Computed values

Within HSE06 on r²SCAN geometries, an O atom (bonded to 2 In and 2 Zn; 1.81 Å from the defect) at interstitial H (charge +1; as a hydroxyl; nearest metals Zn at 2.3 Å, In at 2.3 Å, Zn at 2.4 Å, Ga at 2.7 Å and Zn at 3.0 Å) in amorphous In-Ga-Zn oxide (In:Ga:Zn = 2:1:3) (remark: such values missed their lab check; a learned potential made the glass) is found to have a nuclear quadrupole coupling constant C_Q of ¹⁷O of 2.50 MHz. Within DFT (r2SCAN), an O atom (bonded to 1 Ga and 3 Zn at 1.86 to 2.06 Å) in amorphous oxide with a metal composition of In:Ga:Zn = 1:1:4 (defect-free, quenched sample 4) (remark: such values missed their lab check; a learned potential made the glass) is found to have a nuclear quadrupole coupling constant C_Q of ¹⁷O of -2.50 MHz and a η (EFG) of 0.70.